monoclinic Ag2In2S6Si (space group Cc), 300 K by r²SCAN -> κ_L 0.62 W/(m·K), isotopically pure κ_ph 0.62 W/(m·K), lattice thermal conductivity κ_L for 100 nm grains 0.44 W/(m·K), lattice contribution to the thermal diffusivity 0.38 mm²/s, ρc_v 1.61 MJ/(m³ K), anharmonic phonon linewidth as a percentage of phonon frequency (weighted by heat capacity) 5.1